First-principles data

Crystal	Symmetry	Case	Functional	Remark	Result
a Si dangling bond (backed by two Si and one O) with added F near the interface of HfO2/nitrided SiO2 on Si(001)	-	0.4 Å into the Si from interface 4, the lower (001) face of Si against SiO2	HISS	one site in one model; the site was built around H, so may be tight; a lower structure may be missing; not checked against measurements	binding energy of F relative to a free F atom (positive if bound), charge state 0 before and after binding 6.31 eV; binding energy E<sub>b</sub> with respect to a free F atom (E<sub>F</sub> at the Si VBM, E<sub>b</sub> > 0 if bound) 5.97 eV; energy required to remove F as a free atom with E<sub>F</sub> at the center of the Si bandgap 6.31 eV; binding energy relative to an isolated F atom with the Fermi level at the Si conduction band minimum (positive = bound) 6.31 eV
amorphous indium-zinc oxide (1:1 In:Zn)	-	Zn atom (bonded to 4 O; to 5 O without the defect; 2.28 Å from the defect) at interstitial H (charge +1; as a hydroxyl; nearest metals Zn at 2.3 Å, Zn at 2.5 Å, In at 2.6 Å, Zn at 2.9 Å and In at 2.9 Å)	r2SCAN	not checked against measurements; a learned potential made the glass; without the cell's charged background, about 0.2 eV higher per unit of positive charge; with the core hole its sign may differ	Zn 1s XPS binding energy shift (initial-state approximation) referenced to the mean of all Zn sites in the defect-free film 0.04 eV; initial-state zinc 1s core-electron binding energy minus that of the same atom without the defect 0.30 eV
clean (110) surface of RuAl	-	C atom (in C12H13Ru; bonded to 2 H and 2 C; one of 2 alike) of reacted (benzene)(1,3-cyclohexadiene)ruthenium (split into C12H13Ru (on Al and Ru) and H (on Ru)), coverage 1.00 per nm²	PBEsol ΔSCF on r2SCAN+rVV10 geometries	its lab check passed, but had no case like this; other products may be lower; the hole is probably overscreened in this small cell; a charge-transfer final state, so the main line may lie higher	C 1s core-level binding energy (CLBE, Fermi-level reference, aligned to one measured peak) 285.29 eV
a-Al<sub>2</sub>O<sub>3</sub> slab with 7.2 surface OH per nm²	-	reaction [C2H5S]* + MoO2Cl2 → Cl* + [C2H5S]MoO2Cl at a full inhibitor layer of ethanethiol (bound by EtSH + OH* → C2H5S* + H2O; 4.5 per nm²), 1.11 nm² cell	r2SCAN+rVV10	one patch of a glass that a learned potential made; the slab has a lower form	Bader net atomic charge of the reacting Al at the saddle point 2.56 e; Bader net atomic charge of the reacting S at the saddle point -0.51 e; Bader net atomic charge of the reacting Mo at the saddle point 2.39 e; Bader net atomic charge of the reacting Cl at the saddle point -0.74 e
otherwise hydrogen-terminated Si(110) surface	-	band of the Si-N stretch of NH2 bonded to Si (mixed with the motion of the slab's own bonds; one mode per cell) at the reacting site after the step NH3(g) → NH2* + H* (at two bonded surface atoms (bare Si and bare Si)), 1.3 nm² cell	rev-vdW-DF2	the product may have lower forms	mean length of the bonds involved in the stretch 1.743 Å
clean Cu(111) surface	-	band of the symmetric C-H stretch of CH2 bonded to C and S (one mode per cell) at the reacting site after the step EtSH → SEt* + H* (EtSH dissociates at a bond to H), 0.9 nm² cell	PBEsol	such values missed their lab check in r2SCAN+rVV10; the product may have lower forms	harmonic frequency 2884 cm-1
La-doped polar orthorhombic HfO<sub>2</sub> (Pca2₁) with La on 6.25% of cation sites and charge-compensating vacancies on 1.56% of O sites	-	(111) film at 0% biaxial strain, one quasi-random Hf30La2O63 cell, single domain, axis 1 the long one and 3 along the polarization as counted from fluorite	r2SCAN	not checked against measurements	C<sub>44</sub> 90 GPa; C<sub>55</sub> 78 GPa; C<sub>66</sub> 115 GPa
clean (100) surface of TiN	-	surface N atom (bonded to 5 Ti, and to Al of the adsorbate; 0.1 Å above the adsorbate-free surface's top heavy atom) beside intact adsorbed AlMe2Cl, coverage 0.86 per nm²	r2SCAN on r2SCAN+rVV10 geometries	-	net Bader charge of the nitrogen atom in the ground state -2.02 e; final-state partial charge on N from Bader analysis, including the charge of the core hole -1.64 e
oxygen vacancy with incorporated nitrogen near the interface between amorphous HfO<sub>2</sub> and the amorphous InGa<sub>3</sub>Zn<sub>2</sub>O<sub>8</sub> beneath it	-	1.0 Å into the amorphous HfO2 from interface 1	TASK	one site in one model; includes a wider rearrangement of the stack; the same calculation in HSE06 missed its lab check	thermodynamic charge-state transition energy (+4/+3) measured from the valence band top of amorphous InGa<sub>3</sub>Zn<sub>2</sub>O<sub>8</sub> 1.17 eV; thermodynamic charge-state transition energy (+3/-1) measured from the valence band top of amorphous InGa<sub>3</sub>Zn<sub>2</sub>O<sub>8</sub> 1.53 eV
NH<sub>2</sub>/amorphous InGaZnO<sub>4</sub> adsorption system with a bare substrate	-	coverage 0.86 per nm², intact	r2SCAN+rVV10	the gap nearly closes, so it's sensitive to the cell and method; one small patch, and a learned potential made the glass	sum of the net atomic Bader charges over the adsorbate -0.47 e; ΔE<sub>vac</sub> on adsorption -0.44 eV; absolute Hirshfeld spin moment of the adsorbate 0.02 μ_B
clean C54 TiSi<sub>2</sub>(001) surface	-	O atom (bonded to H and O, and to Ti of the surface) of intact adsorbed H2O2, coverage 0.64 per nm²	r2SCAN+rVV10	the thin slab distorts; the surface is metastable, as it has a lower form; at best metastable, as a reacted form is lower	r(O-H) 0.97 Å; d(O–O) 1.49 Å; d(O–Ti_surf) 2.14 Å; height z (z = 0 at the top heavy atom of the adsorbate-free surface) 2.1 Å
a-Si<sub>3</sub>N<sub>4</sub> with 4.3 NH<sub>2</sub> sites and 4.3 NH sites per nm² of surface	-	surface N atom (bonded to 3 H and Si; donating 2 H bonds to Cl, donating an H bond to N; 0.9 Å below the adsorbate-free surface's top heavy atom) beside intact adsorbed TaCl5, coverage 0.86 per nm²	r2SCAN ΔSCF on r2SCAN+rVV10 geometries	its lab check passed, but had no case like this; one small patch, and a learned potential made the glass; the surface is metastable, as it has a lower form; a bond of the surface opens	E<sub>B</sub>(N 1s) (adsorbate-free surface E<sub>vac</sub> = 0, calibrated to one experimental line) 403.77 eV; N 1s binding energy shift relative to the substrate peak 2.75 eV; initial-state contribution to the N 1s core-level shift relative to the substrate peak 2.01 eV; N 1s core-level shift from the substrate line (final-state part only) 0.74 eV
amorphous indium-gallium oxide (1:2 In:Ga)	-	O atom (bonded to 3 Ga; 3.17 Å from the defect) at an O vacancy holding one H (charge -1; as H on metal; the missing O was bonded to 1 In and 3 Ga; nearest metals In at 2.0 Å, Ga at 2.1 Å, Ga at 2.2 Å, Ga at 2.4 Å and Ga at 3.2 Å)	r2SCAN	such values missed their lab check; a learned potential made the glass; metals trap two of the electrons, and in HSE06 such forms are almost never as stable as charge +1	C_Q(¹⁷O) 4.29 MHz; EFG asymmetry parameter η 0.10
clean Ru(0001) surface	-	HfCl4 adsorbed on a full inhibitor layer of 2,2,6,6-tetramethyl-3,5-heptanedione (enol) (bound by Hthd → C11H19O2* + ½ H2; 1.9 per nm²), 1.57 nm² cell	r2SCAN+rVV10	-	shortest distance from the molecule's Cl to an inhibitor's H 2.62 Å; z-position of the precursor Hf relative to the top heavy atom of the undisturbed layer 1.9 Å; q<sub>Bader</sub> of the adsorbed molecule 0.01 e
the gas-phase protolysis Co(CH2CHCH2)(CO)3 + CH3OH → Co(CH3O)(CO)3 + CH3CHCH2	-	-	PBE0-D3(BJ)//ωB97X-D3(BJ)	the same calculation in ωB97M-V missed its lab check on activation energies	enthalpy of the singlet transition state relative to the separated reactants at 298 K 89.6 kJ mol⁻¹
gas-phase dissociation WOF4(NHMe2)⁻ → WF4(NHMe2)⁻ (as loosely held pieces) + O	-	-	ωB97M-V//ωB97X-D3(BJ)	not checked against measurements; a ground state's spin is unsure	dissociation energy (T = 0 K) 7.95 eV
a-SiO<sub>2</sub> slab with 4.1 surface OH per nm²	-	MoCl5 adsorbed on a full inhibitor layer of benzotriazole (bound by benzotriazole + OH* → C6H4N3* + H2O; 2.1 per nm²), less one molecule per cell,, 1.45 nm² cell	rev-vdW-DF2//r2SCAN+rVV10	not checked against measurements; one patch of a glass that a learned potential made; the reference layer relaxed to a lower form; the slab has a lower form	molecular ΔE<sub>ads</sub> (negative for binding) -0.84 eV
Nb	Im-3m	interstitial Cl	r2SCAN + defect scattering theory	-	specific residual resistivity (dilute limit) 7.50 μΩ cm per at.%
HfO<sub>2</sub> in the centrosymmetric, antipolar orthorhombic Pbca structure	-	clamped to the polar phase's (001) plane at +1% biaxial strain, in its own lowest orientation	HSE06 on r2SCAN+rVV10 geometries	not checked against measurements	theoretical E<sub>g</sub> 6.0 eV
Al self-interstitial migration along the CsCl-type NiAl Σ3[1-10](112) STGB	-	-	PBEsol	not checked against measurements; the defect's lowest form includes an antisite, and might come apart	E<sub>seg</sub> relative to the same defect in bulk NiAl (negative = bound) -1.43 eV
bare Ru(0001) versus amorphous SiO2 with 4.1 OH per nm²	-	initial uptake of tricarbonyl(trimethylenemethane)ruthenium after the inhibitor 2,2,6,6-tetramethyl-3,5-heptanedione (enol) (100 Pa; a full layer wherever it stays), precursor at 10 Pa	transition-state theory on optB88-vdW//r2SCAN+rVV10 (no better than guessing on published processes)	r2SCAN+rVV10 missed its lab check on sticking probabilities; first steps on ideal surfaces, not a film's selectivity; one patch of a glass that a learned potential made; the reference surface relaxed to a lower form; the slab has a lower form; this approach missed its lab check on selectivity; uptake on Ru(0001) is rough; uptake on SiO2 is rough	log10 of the Ru(0001)/SiO<sub>2</sub> uptake rate ratio at 150 °C -15.2
gaseous SnCpMe3	-	name: (cyclopentadienyl)trimethyltin	ωB97X-D3(BJ)	-	minimum center–ligand bond length r(Sn–C) 2.121 Å; longest centre–ligand distance r<sub>max</sub>(Sn–C) 3.621 Å; narrowest C–Sn–C angle 110 degrees; largest angle subtended at Sn by two C atoms 112 degrees; min ∠(C–Sn–Cp) 84 degrees; largest C–Sn–cyclopentadienyl angle 119 degrees
monoclinic (P21/c) Hf0.5Zr0.5O2 with Gd on 12.5% of the cation sites and compensating vacancies on 3.12% of the O sites	-	stress-free, one quasi-random Hf14Zr14Gd4O62 cell	r2SCAN+rVV10	-	Q<sub>Bader</sub>(Gd), mean 2.20 e; Q<sub>Bader</sub>(Hf), mean 2.71 e; Q<sub>Bader</sub>(Zr), mean 2.68 e; Q<sub>Bader</sub>(O), mean -1.36 e
WCl<sub>2</sub>(NH<sub>2</sub>) → WCl<sub>2</sub> + NH<sub>2</sub> (gas phase)	-	-	CCSD(T)//ωB97X-D3(BJ)	not checked against measurements; a ground state's spin is unsure	0 K bond dissociation energy 4.24 eV
an O vacancy holding one H in amorphous In-Ga-Zn oxide (In:Ga:Zn = 3:2:1)	-	Fermi level at the conduction band minimum, against ½O2 and ½H2	HSE06	a learned potential made the glass; not checked against measurements	standard deviation of the defect formation energy across sites (q = +1) 0.29 eV
amorphous oxide with a metal composition of In:Ga:Zn = 1:2:1	-	O atom (bonded to 1 In and 3 Ga at 1.87 to 2.16 Å), defect-free, quenched sample 1	r2SCAN with semicore states	such values missed their lab check; a learned potential made the glass	C_Q(¹⁷O) 2.66 MHz
clean Ir(111) surface	-	C atom (bonded to 3 H and N; one of 10 alike) of intact adsorbed Ta(NMe2)5, coverage 0.98 per nm²	RPBE ΔSCF on r2SCAN+rVV10 geometries	not checked against measurements; partly dissociated, with a bond stretched by over 18%; the hole is probably overscreened in this small cell; a charge-transfer final state, so the main line may lie higher	C 1s CLS vs. C bonded to 3 H and N in gaseous pentakis(dimethylamido)tantalum(V), aligned to the vacuum level by adding the adsorbate-free slab's work function 0.47 eV
4H-SiC	P63mc	interstitial Pt, net spin 1 μB at charge +1 and 0 μB at charge 0	r2SCAN + one-dimensional multiphonon theory with HSE06 coupling	depends on where the coupling is taken; such values missed their lab check badly, and real capture can be far faster	direct NMP hole capture cross section, 300 K, charge state 0 4.8e-15 cm²
single Rh adatom at a B-type step on Rh(111) with Si in every other edge site	-	-	transition-state theory on PBEsol	the same calculation in r2SCAN+rVV10 missed its lab check on barriers; the added element's arrangement is assumed	downhill hop rate across the step edge, per path, 25 °C 620000 s⁻¹; downhill hop rate across the step edge, per path, 100 °C 1.2e+07 s⁻¹; downhill hop rate across the step edge, per path, 250 °C 3.8e+08 s⁻¹; downhill hop rate across the step edge, per path, 400 °C 2.5e+09 s⁻¹
atomic Cl adsorbed on fluorinated monoclinic ZrO2(001), with 7.5 bridging F per nm²	-	coverage 0.93 per nm²	HSE06-D3//r2SCAN+rVV10	not checked against measurements	adsorption energy (negative if bound) -0.94 eV; adsorption energy per half Cl<sub>2</sub> molecule consumed, free Cl<sub>2</sub> as reference 0.37 eV
H-passivated Si(001)-(2×1) with one Ge atom immediately below the reaction site	-	reaction PH3(g) + H* → PH2* + H2(g) (exchange with a surface group; the two bonds swap partners) at a surface Si atom, 2.36 nm² cell	r2SCAN+rVV10	not checked against measurements	pre-reaction adsorption energy, negative when bound -0.20 eV; reaction energy after desorption of the gaseous product, relative to the separated reactants -0.28 eV; product-complex energy relative to the separated reactants (products adsorbed, not yet desorbed) -0.30 eV; energy required to desorb the gaseous product 0.03 eV
bare Al(111)	-	surface Al atom (bonded to 5 Al, and to Cl and Mo of the adsorbate; 1.4 Å above the adsorbate-free surface's top heavy atom; one of 3 alike) beside the adsorbed product of the step MoCl4* → MoCl3* + Cl* (earlier: MoCl5 dissociates at its bond to Cl), coverage 0.91 per nm²	r2SCAN+rVV10	the product may have lower forms	min. Al-Al bond distance 2.63 Å; longest Al–Al bond length 2.99 Å; interatomic distance of the Al-Cl bond (substrate to adsorbate) 2.19 Å; interatomic distance of the Al-Mo bond (substrate to adsorbate) 2.70 Å